Simulation summary

- amorphous-phase InGaZnO4, Zn atom (bonded to 4 O; to 5 O without the defect; 3.73 Å from the defect) at interstitial H (charge -1; as H on metal; nearest metals Zn at 1.7 Å, In at 1.8 Å, Zn at 2.8 Å, In at 2.8 Å and Ga at 2.9 Å): LAK on r2SCAN geometries (remark: such values missed their lab check; a learned potential made the glass; usually not the lowest form at this charge; the sign means little, as η is near 1) quadrupole coupling C_Q of ⁶⁷Zn -29.2 MHz